DFT results

compound  symmetry  functional  result
NbVCAs  P$\bar{3}$m1, no. 164  r2SCAN meta-GGA  states at the Fermi level per eV per atom of its element (Nb 4d) 0.59; states at the Fermi level per eV per atom of its element (V 3d) 0.95; states at the Fermi level per eV per atom of its element (C 2p) 0.077; states at the Fermi level per eV per atom of its element (As 4s) 0.016; states at the Fermi level per eV per atom of its element (As 4p) 0.16
YRhInAl$_4$  P4/mmm, no. 123  r2SCAN meta-GGA  states at the Fermi level per eV per atom of its element (Y 4d) 0.42; states at the Fermi level per eV per atom of its element (Rh 4d) 0.24; states at the Fermi level per eV per atom of its element (In 5s) 0.006; states at the Fermi level per eV per atom of its element (In 5p) 0.17; states at the Fermi level per eV per atom of its element (Al 3p) 0.18
FePt$_4$  C2, no. 5  r2SCAN meta-GGA  states at the Fermi level per eV per atom of its element (Fe 3d) 0.46; states at the Fermi level per eV per atom of its element (Pt 5d) 0.55
LaMg$_5$Ga$_2$  Immm, no. 71  r2SCAN meta-GGA  states at the Fermi level per eV per atom of its element (La 5d) 0.88; states at the Fermi level per eV per atom of its element (La 4f) 0.10; states at the Fermi level per eV per atom of its element (Ga 4s) 0.027; states at the Fermi level per eV per atom of its element (Ga 4p) 0.47
Mg4HfPd5  P4/mmm  r2SCAN meta-GGA  states at the Fermi level per eV per atom of its element (Hf 5d) 1.02; states at the Fermi level per eV per atom of its element (Pd 4d) 0.20
YMg$_3$Zn$_8$  P3m1, no. 156  r2SCAN meta-GGA  states at the Fermi level per eV per atom of its element (Y 4d) 1.06; states at the Fermi level per eV per atom of its element (Zn 3d) 0.009
TaMo$_6$  C2/m, no. 12  r2SCAN meta-GGA  states at the Fermi level per eV per atom of its element (Ta 5d) 0.35; states at the Fermi level per eV per atom of its element (Mo 4d) 0.41
Ba$_7$PdBi$_2$O$_2$  I4/mmm, no. 139  r2SCAN+rVV10  states at the Fermi level per eV per atom of its element (Ba 5d) 0.49; states at the Fermi level per eV per atom of its element (Pd 4d) 0.098; states at the Fermi level per eV per atom of its element (Bi 6s) 0.012; states at the Fermi level per eV per atom of its element (Bi 6p) 0.15; states at the Fermi level per eV per atom of its element (O 2p) 0.013
Cu$_2$Au$_2$Bi  P4/mbm, no. 127  r2SCAN meta-GGA  states at the Fermi level per eV per atom of its element (Cu 3d) 0.077; states at the Fermi level per eV per atom of its element (Au 5d) 0.065; states at the Fermi level per eV per atom of its element (Bi 6s) 0.038; states at the Fermi level per eV per atom of its element (Bi 6p) 0.42
Cu$_2$Zn$_6$Al  C2/m, no. 12  r2SCAN meta-GGA  states at the Fermi level per eV per atom of its element (Cu 3d) 0.063; states at the Fermi level per eV per atom of its element (Zn 3d) 0.006; states at the Fermi level per eV per atom of its element (Al 3p) 0.31
LaY$_2$Ir$_2$PtZn$_3$  Amm2, no. 38  r2SCAN meta-GGA  states at the Fermi level per eV per atom of its element (La 5d) 0.69; states at the Fermi level per eV per atom of its element (La 4f) 0.096; states at the Fermi level per eV per atom of its element (Y 4d) 0.64; states at the Fermi level per eV per atom of its element (Ir 5d) 0.31; states at the Fermi level per eV per atom of its element (Pt 5d) 0.13; states at the Fermi level per eV per atom of its element (Zn 3d) 0.008
SrLa$_2$YIr  P4/mmm, no. 123  r2SCAN meta-GGA  states at the Fermi level per eV per atom of its element (Sr 4d) 0.71; states at the Fermi level per eV per atom of its element (La 5d) 1.17; states at the Fermi level per eV per atom of its element (La 4f) 0.11; states at the Fermi level per eV per atom of its element (Y 4d) 0.88; states at the Fermi level per eV per atom of its element (Ir 5d) 0.16